First-principles data

## LiAgTe (Cmme)
DFT (PBEsol) results
conduction-band effective mass: 0.70 mₑ